First-principles data

crystal	system	theory	remark	core-level Hf 4f7/2 binding-energy shift (relative to the substrate's own line) [eV]
amorphous HfO2 bearing 6.7 fluorine atoms per square nanometer	surface Hf atom (bonded to 5 O and F, and to Cl of the adsorbate; 3.2 Å below the adsorbate-free surface's top heavy atom) beside reacted MoO2Cl2 (split into ClMoO2 (on Hf and O) and Cl (on Hf)), areal coverage of 0.84 per square nanometer	HSE06 ΔSCF on r2SCAN+rVV10 geometries	its lab check passed, but had no case like this; one small patch, and a learned potential made the glass; the surface is metastable, as it has a lower form; other products may be lower; less sure for a transition metal in a compound	0.25